Simulation summary

compound; symmetry; system; functional; remark; result
TiZr₂CN₂; P3m1, trigonal; -; r2SCAN+rVV10; -; density of states within about 0.4 eV of the Fermi energy 0.321 states/eV per atom
Ag₂MgSiSSe₃; Cm, monoclinic; chlorine-on-selenium substitution (site 1 of 2), substituted fraction x = 1/12; GGA-PBEsol; -; "net μ_spin per cell 1 μB; largest local magnetic moment (spin contribution) 0.226 μB"
potassium hexafluoroplatinate(V); R3̄, rhombohedral; (112̄0) slab, 11.2-Å-thick slab; DFT-LDA; doubtful: it includes the strain energy of another functional's geometry; E_surf 0.3 J m-2
Ga₆ScY₂(101̄0) surface; P6/mmm, hexagonal; 19.0-Å-thick slab; GGA-PBEsol; -; vacuum work function 4.2 eV
Al₂YbSi₂(112̄0) surface; P3̄m1, trigonal; 4.1-Å-thick slab; GGA-PBEsol; -; E_vac − E_CBM 4.0 eV
ordered Cd₀.₆Zn₀.₄S₀.₄Se₀.₆; R3m, rhombohedral; tellurium-on-sulfur substitution (next to 3 Cd and 1 Zn), 12.5% Te doping; B1WC; -; "calculated largest spacing between adjacent energy levels near the Fermi level 1.537 eV; calculated occupied-unoccupied gap 1.537 eV"
PtHfGe; P31m, trigonal; -; GGA-PBEsol; doubtful: the cell's symmetry or starting geometry may have kept it from a lower structure; density of states within about 0.4 eV of the Fermi energy 0.409 states/eV per atom
SnHf₃Se₆Te₂; -; arsenic-on-tellurium substitution (next to 3 Hf) in a sheet, substituted fraction x = 1/6; GAM; doubtful: it includes the strain energy of another functional's geometry; substitution energy E_sub 1.1 eV
beryllium sulfide; P4₂/mnm, tetragonal; -; HSE; -; "lowest photon energy hν with α ≥ 10 μm⁻¹ 6.490 eV; reflectance (589 nm) 14.46 %; real part of the complex refractive index at 589 nm 2.227; k at 589 nm 0.000; real part of the complex refractive index at 193 nm 3.284; k at 193 nm 0.115"
ScSb5Se3Te6; P1; -; evGW0@r2SCAN; -; "calculated largest spacing between adjacent energy levels near the Fermi level 0.757 eV; calculated occupied-unoccupied gap 0.757 eV"
Ni₂Ir(001) surface; I4/mmm, tetragonal; 15.4-Å-thick slab; HSE12; -; density of states within about 0.2 eV of the Fermi energy 0.780 states/eV per atom
Hf2TaMoSi2; Pmc21; neutral Ta interstitial, 24-atom cell, from the pure elements; GGA-PBEsol; -; defect formation enthalpy ΔHf 6.8 eV